Q: What does DFT-PBEsol give for C3Si7 [R3m]?
A: The mean atomic volume is 13.1 Å³ per atom.